First-principles data

Compound; System; Theory; Remark; P 2p core-level binding energy shift from the defect-free crystal [eV]
InP; V_In defect, charge -3, atom: P with 3 In at 2.53 Å, 2.2 Å from the defect; HSE06 ΔSCF on r2SCAN geometries; "such values missed their lab check, which had only other elements; one k-point can split like atoms by about 0.3 eV"; -1.26